Simulation summary

compound & symmetry & case & theory & remark & result \\
\hline
alpha-quartz silicon dioxide & P3$_{2}$21 & (F$_{\mathrm{i}}$–F$_{\mathrm{O}}$) defect complex, charge 0 & r2SCAN & such values missed their lab check; the frozen core may make Si's shifts 10 to 20% too large & ΔE$_{B}$(Si 2p) w.r.t. perfect bulk (initial-state approx., 1 atom, 0.6 Å from defect center) 0.15 eV; ΔE$_{B}$(Si 2p) w.r.t. perfect bulk (initial-state approx., 1 atom, 3.3 Å from defect center) 0.27 eV; ΔE$_{B}$(Si 2p) w.r.t. perfect bulk (initial-state approx., 1 atom, 4.3 Å from defect center) -0.04 eV; ΔE$_{B}$(Si 2p) w.r.t. perfect bulk (initial-state approx., 1 atom, 4.8 Å from defect center) 0.00 eV; ΔE$_{B}$(Si 2p) w.r.t. perfect bulk (initial-state approx., 1 atom, 4.9 Å from defect center) -0.17 eV \\
diamond cubic silicon & Fd$\bar{3}$m & (C$_{\mathrm{Si}}$–Bi$_{\mathrm{Si}}$) defect complex, charge +1 & r2SCAN & such values missed their lab check; one k-point can split like atoms by about 0.3 eV; the frozen core may make Si's shifts 10 to 20% too large & initial-state chemical shift of the Si 2p binding energy with respect to the defect-free host, averaged over 3 atoms located 2.6 Å from the center of the defect 0.86 eV; initial-state chemical shift of the Si 2p binding energy with respect to the defect-free host, averaged over 3 atoms located 3.3 Å from the center of the defect 0.63 eV; initial-state chemical shift of the Si 2p binding energy with respect to the defect-free host, averaged over 5 atoms located 3.9 Å from the center of the defect 0.33 eV; initial-state chemical shift of the Si 2p binding energy with respect to the defect-free host, averaged over 3 atoms located 4.6 Å from the center of the defect 0.20 eV; initial-state chemical shift of the Si 2p binding energy with respect to the defect-free host, averaged over 2 atoms located 5.1 Å from the center of the defect 0.35 eV \\
beta-silicon nitride & P6$_{3}$/m & Sb$_{\mathrm{Si}}$, charge +1 & r2SCAN & such values missed their lab check; the frozen core may make Si's shifts 10 to 20% too large & initial-state chemical shift of the Si 2p binding energy with respect to the defect-free host, averaged over 3 atoms located 3.0 Å from the center of the defect 0.57 eV; initial-state Si 2p core-level binding-energy shift relative to the perfect crystal (single atom 3.1 Å from the defect center, lower value of the 2 inequivalent sites at that distance) 0.49 eV; Si 2p BE(defective) − BE(pristine), initial state only, 2-atom mean for the higher-valued of 2 kinds of site at 3.1 Å from the defect centre 0.58 eV; initial-state chemical shift of the Si 2p binding energy with respect to the defect-free host, averaged over 2 atoms located 3.2 Å from the center of the defect 0.53 eV \\